Calculated properties

Calculations on zinc on the silicon site in 4H-silicon carbide (space group P6₃mc, #186) (4H polytype, charge 0, spin 1, on the hexagonal site of Si, about Cs symmetry) with r²SCAN on HSE06 geometries (remark: such values missed their lab check; not corrected for spin contamination; values under 150 MHz may be the supercell's) yield a ZFS parameter D (spin-spin only) of 1824 MHz and an unsigned ZFS E value (electron spin dipolar term only) of 14 MHz.